Simulation summary

formula, space group, functional, remark, formation energy [eV per atom]
Mg₄Pd₃Cu, Cmmm, PET-MAD-S 1.6 (machine-learned potential), -, -0.57
BiSbTe3, C2/m, rSCAN, doubtful: it includes the strain energy of another functional's geometry, 0.01
Mg2SnSe4, Fd-3m, PET-OMAD-S+D3(BJ) (machine-learned potential), -, -0.81
SnSc₂Se₂Te₂, Imm2, DFT (PBEsol), -, -1.01
Ru2Co4Ni, R3m, DFT (PBEsol), -, 0.16
Ag3AuIn8, I4122, PET-MAD-S 1.6 (machine-learned potential), -, -0.07
Ru₂CoPt₄Ti, P4/mmm, DFT (r2SCAN), not the ground state, -0.39
Ga₆AsP₅, R3, DFT (r2SCAN), -, -0.50
Hf₄ZnGaN₂, P6̄m2, RPA@r2SCAN, -, -1.04
TiNbCo5Ni, Pmm2, MS1, doubtful: it includes the strain energy of another functional's geometry, -0.29
Ta₄ZnTlC₂, P6̄m2, RPA@r2SCAN, -, -0.38
Sr₃PbSn₂O₉, P3̄m1, DFT (LDA), doubtful: it includes the strain energy of another functional's geometry, -2.34